Q: What does DFT (r2SCAN) give for La2Bi (space group I4/mmm)?
A: The near-Fermi-level density of states (DOS, window half-width ≈ 0.4 eV) is 1.117 states/eV per atom.

Task: estimate the DFT (LDA) result for PdRh3 (space group Pm-3m).
Answer: near-Fermi-level density of states (DOS, window half-width ≈ 0.4 eV) 1.653 states/eV per atom

Task: estimate the DFT-PBEsol result for Mg2RhAu (space group P4/mmm).
Answer: near-Fermi-level density of states (DOS, window half-width ≈ 0.4 eV) 0.315 states/eV per atom, G_VRH 55.46 GPa, E_VRH 143.4 GPa, Γ-point frequency of the computational cell's topmost phonon branch 336.9 cm-1, Voigt-Reuss-Hill Poisson ratio ν_VRH 0.293 and longitudinal acoustic velocity (polycrystalline average) 4.534 km s⁻¹

Q: What does DFT (r2SCAN) give for ZrNbC2 (space group P4/mmm)?
A: The near-Fermi-level density of states (DOS, window half-width ≈ 0.4 eV) is 0.282 states/eV per atom.

Q: What does DFT-PBEsol give for TaW3 (space group Fm-3m)?
A: The near-Fermi-level density of states (DOS, window half-width ≈ 0.4 eV) is 0.403 states/eV per atom, the G_VRH is 131.9 GPa, the E_VRH is 344.8 GPa, the Γ-point frequency of the computational cell's topmost phonon branch is 204.9 cm-1, the ΔH_mix from the Im-3m end members W and Ta is -90.86 meV/atom and the Voigt-Reuss-Hill Poisson ratio ν_VRH is 0.307.

Task: estimate the DFT-PBE result for Mo3W (space group Fm-3m).
Answer: near-Fermi-level density of states (DOS, window half-width ≈ 0.4 eV) 0.585 states/eV per atom

Task: estimate the DFT-PBEsol result for rock-salt titanium nitride.
Answer: near-Fermi-level density of states (DOS, window half-width ≈ 0.4 eV) 0.401 states/eV per atom, isotropically averaged Drude plasma energy 7.923 eV and ρ × λ (directional average) 5.941 10⁻¹⁶ Ω m²
Experiment gives it a plasma energy of 7 eV.

Q: What does DFT (r2SCAN) give for TaMo (space group Pm-3m) (SL with (m, n) = (1, 1))?
A: The near-Fermi-level density of states (DOS, window half-width ≈ 0.4 eV) is 0.664 states/eV per atom, the isotropically averaged Drude plasma energy is 8.036 eV and the ρ × λ (directional average) is 6.902 10⁻¹⁶ Ω m².

Q: What does r2SCAN+rVV10 give for L10 PdAu (remark: doubtful)?
A: The near-Fermi-level density of states (DOS, window half-width ≈ 0.4 eV) is 0.651 states/eV per atom.

Task: estimate the DFT-PBEsol result for B2 ScPd.
Answer: near-Fermi-level density of states (DOS, window half-width ≈ 0.4 eV) 0.723 states/eV per atom, G_VRH 42.23 GPa, E_VRH 113.8 GPa, stiffness matrix element C11 168.9 GPa, stiffness matrix element C12 101.6 GPa and stiffness matrix element C44 49.14 GPa

Task: estimate the DFT-PBEsol result for RuOs3Si4 (space group Im-3m).
Answer: near-Fermi-level density of states (DOS, window half-width ≈ 0.4 eV) 0.153 states/eV per atom, G_VRH 135.5 GPa, E_VRH 354.3 GPa, Γ-point frequency of the computational cell's topmost phonon branch 328.3 cm-1, mixing energy relative to OsSi and RuSi in the Pm-3m structure 2.130 meV/atom and Voigt-Reuss-Hill Poisson ratio ν_VRH 0.307

Task: estimate the DFT-PBEsol result for HfNi2Si2 (space group Fmmm).
Answer: near-Fermi-level density of states (DOS, window half-width ≈ 0.4 eV) 0.552 states/eV per atom, G_VRH 86.18 GPa, E_VRH 224.8 GPa, Γ-point frequency of the computational cell's topmost phonon branch 521.6 cm-1, Voigt-Reuss-Hill Poisson ratio ν_VRH 0.304 and longitudinal acoustic velocity (polycrystalline average) 5.888 km s⁻¹